Task: estimate the LAK on r2SCAN geometries result for an O atom (neighbours Ga at 1.82 Å (which has 3 O), Ga at 1.88 Å (4 O), Ga at 2.19 Å (5 O); 2.92 Å from the defect) at an O vacancy (charge +1; the missing O was bonded to 3 Ga; nearest metals Ga at 1.6 Å, Ga at 1.8 Å, Ga at 2.1 Å, In at 3.1 Å and Ga at 3.6 Å) in amorphous In-Ga oxide (In:Ga = 1:2) (remark: not checked against measurements; a learned potential made the glass; it may ionize in a larger cell; this form is never the stable one in HSE06).
Answer: ¹⁷O isotropic hyperfine coupling constant -52.3 MHz, principal ¹⁷O HFCC (smallest in magnitude) -41.9 MHz, intermediate-magnitude principal component of the oxygen-17 hyperfine interaction -42.5 MHz and ¹⁷O hyperfine coupling Azz (largest-magnitude principal value) -72.5 MHz